compound; space group; theory; result
rhombohedral Pb3CdS4; R-3m, No. 166; the study of doping limits (r2SCAN+rVV10, against HSE06's band edges); "p-type doping limit above the valence-band top -0.65 eV; n-type doping limit below the conduction-band bottom 0.13 eV"
As2O5; C2/c; the study of doping limits (r2SCAN, against HSE06's band edges); "p-type doping limit above the valence-band top 1.59 eV; n-type doping limit below the conduction-band bottom -0.74 eV"
orthorhombic Ba2CdAs2; Pnma, No. 62; the study of doping limits (r2SCAN, against HSE06's band edges); "p-type doping limit above the valence-band top -0.44 eV; n-type doping limit below the conduction-band bottom -0.37 eV"
orthorhombic K2SnO3 (potassium stannate); Pnma, No. 62; the study of doping limits (r2SCAN, against HSE06's band edges); "p-type doping limit above the valence-band top 0.49 eV; n-type doping limit below the conduction-band bottom -0.45 eV"
Na5Mg10In4GaTe20; Pmn21; the study of doping limits (r2SCAN+rVV10, against HSE06's band edges); p-type doping limit above the valence-band top 1.13 eV
orthorhombic Tl2ZrO3; Pnma, No. 62; the study of doping limits (r2SCAN, against HSE06's band edges); "p-type doping limit above the valence-band top 0.67 eV; n-type doping limit below the conduction-band bottom 0.40 eV; lower doping limit 0.40 eV"
trigonal HfAl4C4; P-3m1, No. 164; the study of doping limits (r2SCAN, against HSE06's band edges); "p-type doping limit above the valence-band top 0.10 eV; n-type doping limit below the conduction-band bottom -1.19 eV"
Sc6MoO12; R-3; the study of doping limits (r2SCAN, against HSE06's band edges); p-type doping limit above the valence-band top 2.08 eV
monoclinic La2AgSbO6; P21/c, No. 14; the study of doping limits (r2SCAN, against HSE06's band edges); "p-type doping limit above the valence-band top 0.53 eV; n-type doping limit below the conduction-band bottom 2.12 eV"
Zn4PS2Br; I-42m; the study of doping limits (r2SCAN, against HSE06's band edges); "p-type doping limit above the valence-band top 1.10 eV; n-type doping limit below the conduction-band bottom 1.08 eV; lower doping limit 1.08 eV"
tetragonal TlGa3As4; I-42m, No. 121; the study of doping limits (r2SCAN, against HSE06's band edges); "p-type doping limit above the valence-band top -0.21 eV; n-type doping limit below the conduction-band bottom -0.70 eV"
monoclinic Ga3AsSe3; Pc, No. 7; the study of doping limits (r2SCAN+rVV10, against HSE06's band edges); "p-type doping limit above the valence-band top 0.28 eV; n-type doping limit below the conduction-band bottom 0.27 eV; lower doping limit 0.27 eV"